{"formula": "CaGa₂Te₄ (calcium gallium telluride)", "sg": "Cccm, orthorhombic", "xc": "DD-r²SCANH with spin-orbit coupling", "excess of the least direct gap over the band gap by DD-r2SCANH [eV]": 0.27}
{"formula": "NiHfF6", "sg": "R-3", "xc": "r²SCAN+U", "energy of formation [eV/atom]": -3.4}
{"formula": "ZnMg₂Se₂S", "sg": "Cc, monoclinic", "xc": "r²SCAN+rVV10", "volume [Å³/atom]": 24}
{"formula": "Zr-Co-Zn compound Zr₂Co₂Zn", "sg": "P4/mbm, tetragonal", "case": "(201) slab", "xc": "r²SCAN", "surface energy [J/m2]": 1.8}
{"formula": "Cu₃Ta₂₂S₃₆ (copper tantalum sulfide)", "sg": "Cm, monoclinic", "xc": "r²SCAN", "density [g/cm³]": 7.95, "energy above competing phases [meV/atom]": 50, "cohesive energy [eV/atom]": 5.94, "states at Fermi level [per eV per atom]": 0.28}
{"formula": "PtNa₂H₂F₈", "sg": "C2/m, monoclinic", "xc": "HSE06", "calculated band gap [eV]": 4.8}
{"formula": "Cs₄Ca₃F₁₀ (cesium calcium fluoride)", "sg": "I4/mmm, tetragonal", "xc": "DD-r²SCANH with spin-orbit coupling", "excess of the least direct gap over the band gap by DD-r2SCANH [eV]": 0.06}
{"formula": "Hf₅ZrN₆ (hafnium zirconium nitride)", "sg": "C2/m, monoclinic", "xc": "r²SCAN", "volume [Å³/atom]": 12}